First-principles data

compound, space group, system, theory, E_form [eV/atom]
monoclinic Cs2GeTe3, C2/m, -, r2SCAN+rVV10, -0.80
ScMgB4, Cmmm, -, r²SCAN, -0.43
orthorhombic RaIn4Se7, Pmn21, -, r²SCAN, -1.00
rhombohedral Ni2IrSn4, R-3m, -, r²SCAN, -0.19
monoclinic Zr5TiN6, C2/m, no spin, r²SCAN, -1.91
Li2Zn2InGaP4, P-4m2, -, HSE06, -0.54
AlGeSe, R-3m, -, r2SCAN+D4, -0.58
hexagonal Ti2WB2C2, P-6m2, -, r²SCAN, -0.71